Q: What does r2SCAN meta-GGA give for a neutral Mg-on-Ta antisite in Mg4Ta3MnN8 in R-3m (32-atom cell, from the pure elements)?
A: The E$_{form}$ is 0.4 eV.

Task: estimate the DFT (PBEsol) result for a neutral fluorine interstitial in SrRhO$_6$I in P312 (27-atom cell, from the pure elements).
Answer: E$_{form}$ -0.5 eV

Q: What does HSE06 hybrid DFT give for a neutral oxygen vacancy in Sr$_2$CuO$_2$ClI in I4mm (35-atom cell, from the pure elements) (remark: doubtful: it includes the strain energy of another functional's geometry)?
A: The E$_{form}$ is 1.9 eV.

Task: estimate the N12 result for a neutral Mo vacancy (next to 6 Se) in Mo2Se3Te in R3m (24-atom cell, from the pure elements) (remark: doubtful: it includes the strain energy of another functional's geometry).
Answer: E$_{form}$ 5.5 eV